an extra La atom in amorphous Ta2N, relaxed from the largest voids, mean over sites; RPBE on r²SCAN geometries (remark: not checked against measurements; a learned potential made the glass; an estimate, as the glass settled further at some sites); dissolution energy relative to bulk La: 1.16 eV
HfC (Fm-3m, no. 225), osmium on the carbon site, element-rich limits at μ_i = μ_i(pure element) or where a vacancy formation energy reaches zero, other compounds neglected; optB86b-vdW on r²SCAN geometries (remark: not checked against measurements); dissolution energy of Os from bulk Os (Hf-rich): 6.38 eV; dissolution energy of Os from bulk Os (C-rich): 7.80 eV
RhSi (Pnma, no. 62), tantalum on the silicon site, element-rich limits at μ_i = μ_i(pure element) or where a vacancy formation energy reaches zero, other compounds neglected; PBEsol on r²SCAN geometries (remark: not checked against measurements); dissolution energy of Ta from bulk Ta (Rh-rich): 0.68 eV; dissolution energy of Ta from bulk Ta (Si-rich): 2.45 eV
interstitial Ta in amorphous Hf41Si11N48, geometry-optimized from the largest cavities, site average; RPBE on r²SCAN geometries (remark: not checked against measurements; a learned potential made the glass); dissolution energy relative to bulk Ta: 0.97 eV
ScAl (Pm-3m, no. 221), tantalum on the scandium site, element-rich limits at μ_i = μ_i(pure element) or where a vacancy formation energy reaches zero, other compounds neglected; optB86b-vdW on r²SCAN geometries (remark: not checked against measurements); dissolution energy of Ta from bulk Ta (Sc-rich): 1.44 eV; dissolution energy of Ta from bulk Ta (Al-rich): 0.48 eV
interstitial Ag in p-OSG (SiCOH), CH3/Si = 2/3, charge state 0, averaged over the lowest-energy site in each cell; r²SCAN (remark: not checked against measurements; the glass is a bond-switching model); dissolution energy relative to bulk Ag: 2.61 eV; incorporation energy relative to an isolated Ag atom: -0.26 eV
WC (P-6m2, no. 187), antimony on the tungsten site, element-rich limits at μ_i = μ_i(pure element) or where a vacancy formation energy reaches zero, other compounds neglected; r²SCAN (remark: not checked against measurements); dissolution energy of Sb from bulk Sb (W-rich): 6.38 eV; dissolution energy of Sb from bulk Sb (C-rich): 5.92 eV
RuTi (Pm-3m, no. 221), hafnium on the ruthenium site, element-rich limits at μ_i = μ_i(pure element) or where a vacancy formation energy reaches zero, other compounds neglected; PBEsol on r²SCAN geometries (remark: not checked against measurements; may not be converged with the cell's size); dissolution energy of Hf from bulk Hf (Ru-rich): 2.63 eV; dissolution energy of Hf from bulk Hf (Ti-rich): 1.12 eV
interstitial Ru in amorphous MgAl2O4, in charge state +3, E_F = (E_VBM + E_CBM)/2, averaged over the most favourable site per cell; PBEsol on r²SCAN geometries (remark: not checked against measurements; a learned potential made the glass); dissolution energy relative to bulk Ru: 5.11 eV; incorporation energy relative to an isolated Ru atom: -2.66 eV
NbAl3 (I4/mmm, no. 139), yttrium on the niobium site; PBEsol on r²SCAN geometries (remark: not checked against measurements); defect formation energy of dissolved Y, chemical potentials fixed by bulk Y and bulk Nb: 1.12 eV
Nb2N (P-31m, no. 162), iridium on the niobium site; optB86b-vdW on r²SCAN geometries (remark: not checked against measurements); defect formation energy of dissolved Ir, chemical potentials fixed by bulk Ir and bulk Nb: 2.64 eV
CoSi2 (Fm-3m), interstitial V; optB86b-vdW on r²SCAN geometries (remark: not checked against measurements); dissolution energy of V, referenced to bulk V: -0.79 eV